isolated slab of 6 cation layers cleaved from bulk Fm-3m fluorite CeO<sub>2</sub> parallel to (111), unpassivated slab, 1×2 in-plane supercell, 1 Hf in place of Ce per 102 Å², dopants in the outermost cation plane by LDA on r2SCAN+rVV10 geometries (remark: not checked against measurements) → solution energy (taking up monoclinic HfO2 and giving off fluorite CeO2) 0.983 eV per Hf, Δ(E<sub>vac</sub>,near − E<sub>vac</sub>,far) on doping (faces near to and far from the dopants) 0.03 eV